Relaxed structures from a DFT study of Si substituting for Ta at the (10-12) twin boundary in WC-type TaN

They can include metastable forms and reference structures, such as a clean host or a free molecule. Learned potentials proposed many of the starting structures, and made any amorphous part.

A slab (N88SiTa87, net moment 1.9 μB), relaxed in r2SCAN with the first 24 atoms held:
176
Lattice="5.873 5.8473 0 -5.873 5.8473 0 0 0 40.48" pbc="T T F"
N -4.404 5.223 18.305
N -1.467 5.223 18.305
N 1.469 5.222 18.305
N 4.405 5.223 18.305
Ta -1.467 1.519 19.036
Ta 1.469 1.519 19.036
Ta -1.468 7.366 19.036
Ta 1.469 7.366 19.036
N 0.001 0.54 20.251
Ta -4.404 4.637 20.262
Ta -1.467 4.637 20.262
Ta 1.469 4.637 20.262
Ta 4.405 4.637 20.262
N -2.936 6.387 20.251
N 0.001 6.387 20.251
N 2.937 6.387 20.251
N -2.936 4.034 21.664
N 0.001 4.033 21.664
N 2.937 4.034 21.664
N 0.001 9.881 21.664
Ta 0.001 1.935 21.844
Ta -2.936 7.782 21.844
Ta 0.001 7.782 21.844
Ta 2.937 7.782 21.844
Si -1.466 5.502 6.038
Ta -4.228 6.274 6.523
Ta 1.292 6.273 6.523
Ta 4.405 6.263 6.497
N 0.004 1.805 7.327
N 2.934 7.653 7.327
N -3.047 7.797 7.301
N 0.112 7.797 7.301
Ta -2.904 3.945 7.639
Ta -0.031 3.945 7.641
Ta 2.91 3.991 7.592
Ta 0.027 9.838 7.592
N -4.384 5.462 8.486
N 1.449 5.462 8.486
N 4.405 5.456 8.468
N -1.468 5.376 8.625
Ta -1.468 7.573 8.798
Ta -1.468 1.769 8.931
Ta 1.46 1.784 8.93
Ta 1.477 7.632 8.93
N 2.947 3.227 9.732
N -0.009 9.074 9.732
N -2.938 3.218 9.767
N 0.003 3.218 9.767
Ta 2.937 5.392 10.149
Ta 0 11.24 10.148
Ta -2.929 5.389 10.16
Ta -0.007 5.389 10.161
N -4.406 6.845 11.016
N -1.468 6.849 10.979
N 1.471 6.845 11.016
N 4.405 6.838 11.014
Ta -1.468 3.179 11.431
Ta 1.473 3.185 11.422
Ta -1.468 9.021 11.389
Ta 1.465 9.033 11.422
N 2.941 4.627 12.247
N -0.004 10.474 12.247
N -2.936 4.631 12.259
N 0.001 4.631 12.259
Ta 0.002 0.966 12.672
Ta -2.934 6.816 12.667
Ta -0.001 6.816 12.668
Ta 2.936 6.814 12.673
N -1.468 2.414 13.517
N 1.47 2.417 13.514
N -1.468 8.265 13.503
N 1.468 8.264 13.514
Ta -4.404 4.6 13.925
Ta -1.468 4.601 13.927
Ta 1.469 4.6 13.925
Ta 4.406 4.596 13.92
N 0 0.201 14.761
N 2.938 6.048 14.761
N -2.936 6.05 14.761
N 0.001 6.05 14.761
Ta 0.001 2.39 15.189
Ta -2.935 8.238 15.186
Ta 0 8.238 15.186
Ta 2.937 8.237 15.189
N -1.468 3.83 16.017
N 1.469 3.83 16.016
N -1.468 9.677 16.014
N 1.469 9.678 16.016
Ta -4.404 6.025 16.425
Ta -1.467 6.026 16.425
Ta 1.469 6.025 16.425
Ta 4.405 6.024 16.424
N 0 1.615 17.3
N -2.936 7.463 17.3
N 0.001 7.463 17.3
N 2.937 7.462 17.3
Ta -2.936 3.787 17.72
Ta 0.001 3.787 17.72
Ta 2.937 3.787 17.719
Ta 0.001 9.634 17.719
N -4.404 6.42 22.874
N -1.468 6.42 22.874
N 1.469 6.42 22.874
N 4.405 6.42 22.874
Ta -1.468 4.22 23.2
Ta 1.469 4.22 23.2
Ta -1.468 10.067 23.2
Ta 1.469 10.067 23.2
N 0.001 2.78 24.055
N -2.936 8.627 24.055
N 0.001 8.627 24.055
N 2.937 8.627 24.055
Ta 0.001 0.613 24.435
Ta -2.936 6.461 24.435
Ta 0.001 6.461 24.435
Ta 2.937 6.461 24.435
N -4.404 5.006 25.288
N -1.468 5.006 25.288
N 1.469 5.006 25.288
N 4.405 5.006 25.288
Ta -1.468 2.826 25.711
Ta 1.469 2.826 25.711
Ta -1.468 8.674 25.711
Ta 1.469 8.674 25.711
N 0.001 1.375 26.541
N -2.936 7.222 26.541
N 0.001 7.222 26.541
N 2.937 7.222 26.541
Ta -2.936 5.042 26.962
Ta 0.001 5.042 26.962
Ta 2.937 5.042 26.962
Ta 0.001 10.89 26.962
N -1.468 3.596 27.801
N 1.469 3.596 27.801
N -1.468 9.443 27.801
N 1.469 9.443 27.801
Ta -4.404 7.26 28.217
Ta -1.467 7.26 28.217
Ta 1.469 7.26 28.217
Ta 4.406 7.26 28.217
N -2.936 5.813 29.03
N 0.001 5.814 29.03
N 2.937 5.813 29.03
N 0.001 11.661 29.03
Ta -2.936 3.615 29.486
Ta 0.001 3.616 29.486
Ta 2.937 3.615 29.486
Ta 0.001 9.463 29.486
N -1.467 2.187 30.337
N 1.469 2.187 30.337
N -1.467 8.034 30.337
N 1.469 8.034 30.337
Ta -4.404 5.858 30.701
Ta -1.468 5.858 30.701
Ta 1.469 5.859 30.701
Ta 4.405 5.858 30.701
N -2.936 4.422 31.467
N 0.001 4.422 31.467
N 2.937 4.422 31.467
N 0.001 10.269 31.467
Ta 0 2.183 32.093
Ta -2.936 8.03 32.093
Ta 0 8.03 32.093
Ta 2.937 8.03 32.093
N -4.404 6.61 32.694
N -1.468 6.61 32.694
N 1.469 6.61 32.694
N 4.405 6.61 32.694
Ta -4.405 4.515 33.213
Ta -1.468 4.515 33.213
Ta 1.469 4.515 33.213
Ta 4.405 4.515 33.213
N -2.936 3.552 33.978
N 0 3.552 33.978
N 2.937 3.552 33.978
N 0 9.4 33.978

A slab (N88SiTa87, net moment 3.4 μB), relaxed in r2SCAN with the first 24 atoms held:
176
Lattice="5.873 5.8473 0 -5.873 5.8473 0 0 0 40.48" pbc="T T F"
N -4.404 5.223 18.305
N -1.467 5.223 18.305
N 1.469 5.222 18.305
N 4.405 5.223 18.305
Ta -1.467 1.519 19.036
Ta 1.469 1.519 19.036
Ta -1.468 7.366 19.036
Ta 1.469 7.366 19.036
N 0.001 0.54 20.251
Ta -4.404 4.637 20.262
Ta -1.467 4.637 20.262
Ta 1.469 4.637 20.262
Ta 4.405 4.637 20.262
N -2.936 6.387 20.251
N 0.001 6.387 20.251
N 2.937 6.387 20.251
N -2.936 4.034 21.664
N 0.001 4.033 21.664
N 2.937 4.034 21.664
N 0.001 9.881 21.664
Ta 0.001 1.935 21.844
Ta -2.936 7.782 21.844
Ta 0.001 7.782 21.844
Ta 2.937 7.782 21.844
Ta -4.404 6.19 6.498
Ta -1.468 6.19 6.498
Ta 1.469 6.19 6.498
Ta 4.405 6.19 6.498
N 0.001 1.784 7.31
N -2.936 7.632 7.31
N 0.001 7.632 7.31
N 2.937 7.632 7.31
Ta -2.936 3.959 7.607
Ta 0 3.96 7.607
Ta 2.937 3.959 7.607
Ta 0 9.807 7.607
N -4.404 5.428 8.485
N -1.468 5.428 8.485
N 1.469 5.428 8.485
N 4.405 5.428 8.485
Ta -1.468 1.766 8.913
Ta 1.469 1.766 8.913
Ta -1.468 7.613 8.913
Ta 1.469 7.613 8.913
N -2.936 3.222 9.748
N 0 3.223 9.748
N 2.937 3.222 9.748
N 0 9.07 9.748
Ta -2.936 5.389 10.151
Ta 0 5.389 10.151
Ta 2.937 5.389 10.151
Ta 0 11.236 10.151
N -4.405 6.839 11.007
N -1.468 6.839 11.007
N 1.468 6.839 11.007
N 4.405 6.839 11.007
Ta -1.468 3.183 11.417
Ta 1.469 3.183 11.417
Ta -1.468 9.03 11.417
Ta 1.469 9.03 11.417
N -2.936 4.628 12.252
N 0 4.628 12.252
N 2.937 4.628 12.252
N 0 10.476 12.252
Ta 0 0.968 12.67
Ta -2.936 6.815 12.67
Ta 0.001 6.815 12.67
Ta 2.937 6.815 12.67
N -1.468 2.416 13.511
N 1.469 2.416 13.511
N -1.468 8.264 13.511
N 1.469 8.264 13.511
Ta -4.404 4.599 13.925
Ta -1.468 4.599 13.925
Ta 1.469 4.599 13.925
Ta 4.405 4.599 13.925
N 0.001 0.202 14.76
N -2.936 6.049 14.76
N 0.001 6.049 14.76
N 2.937 6.049 14.76
Ta 0.001 2.39 15.188
Ta -2.936 8.238 15.188
Ta 0.001 8.238 15.188
Ta 2.937 8.238 15.188
N -1.468 3.83 16.015
N 1.469 3.83 16.015
N -1.468 9.678 16.015
N 1.469 9.678 16.015
Ta -4.404 6.025 16.425
Ta -1.467 6.025 16.425
Ta 1.469 6.025 16.425
Ta 4.405 6.025 16.425
N 0.001 1.615 17.299
N -2.936 7.463 17.299
N 0.001 7.463 17.3
N 2.937 7.463 17.3
Ta -2.936 3.787 17.719
Ta 0.001 3.787 17.719
Ta 2.937 3.787 17.719
Ta 0.001 9.635 17.719
N -4.405 6.42 22.874
N -1.468 6.421 22.872
N 1.47 6.42 22.874
N 4.405 6.42 22.875
Ta -1.468 4.219 23.2
Ta 1.469 4.22 23.2
Ta -1.468 10.068 23.2
Ta 1.469 10.067 23.2
N 0 2.778 24.056
N -2.936 8.627 24.055
N 0.001 8.627 24.055
N 2.937 8.625 24.056
Ta 0 0.612 24.437
Ta -2.936 6.462 24.432
Ta 0.001 6.461 24.433
Ta 2.938 6.459 24.439
N -4.407 5.006 25.287
N -1.468 5.005 25.283
N 1.471 5.006 25.288
N 4.404 5.006 25.292
Ta -1.468 2.822 25.713
Ta 1.47 2.826 25.712
Ta -1.468 8.676 25.71
Ta 1.469 8.673 25.712
N -0.002 1.373 26.547
N -2.937 7.225 26.537
N 0.003 7.224 26.538
N 2.939 7.218 26.548
Ta -2.938 5.044 26.951
Ta 0.002 5.044 26.951
Ta 2.939 5.038 26.975
Ta -0.002 10.889 26.967
N -1.467 3.593 27.784
N 1.478 3.596 27.799
N -1.47 9.445 27.81
N 1.463 9.443 27.793
Ta 4.402 7.244 28.238
Ta -4.407 7.26 28.216
Ta -1.468 7.268 28.204
Ta 1.473 7.256 28.222
N -2.946 5.819 29.009
N 0.002 5.82 29.011
N 2.945 5.802 29.072
N -0.011 11.657 29.061
Ta -2.936 3.622 29.458
Ta -0.006 3.621 29.452
Ta 2.935 3.62 29.514
Ta 0.01 9.466 29.489
N -1.471 2.197 30.306
N 1.463 2.188 30.322
N -1.454 8.045 30.331
N 1.481 8.042 30.333
Ta -4.41 5.846 30.693
Ta 1.451 5.847 30.71
Ta -1.468 5.861 30.657
Ta 4.42 5.827 30.829
N -2.925 4.436 31.422
N -0.086 4.447 31.353
N 2.838 4.403 31.532
N 0.099 10.254 31.463
Ta 0 2.26 32.1
Ta -2.905 7.906 32.079
Ta 0.033 8.063 32.079
Ta 2.98 8.154 32.068
N 4.489 6.833 32.619
N -4.315 6.625 32.674
N -1.41 6.578 32.652
N 1.514 6.673 32.699
Ta -4.457 4.496 33.232
Ta -1.275 4.555 33.163
Ta 1.944 4.798 33.351
N 0.384 3.695 33.807
N -2.84 3.684 33.909
Si -1.539 9.353 33.935
N 0.105 9.186 34.077
N 3.298 4.556 34.651
